DFT results

Calculations on a (010)-oriented YHOS surface (space group P21/m) (7.7 Å film) with r2SCAN meta-GGA yield an ionization energy of 5.20 eV. With HISS, we obtain for a (010)-oriented Ag2AuGaF6 surface (space group C2/m) (8.5 Å film) an ionization energy of 8.03 eV. Calculations on a (11-20)-oriented AlB3P2As2 surface (space group P3m1) (8.4 Å film) with HSE06 hybrid DFT yield an ionization energy of 5.29 eV. Calculations on a (110)-oriented Sc4TiO4Se4 surface (space group C2/m) (10.1 Å film) with HSE06 hybrid DFT yield an ionization energy of 6.08 eV.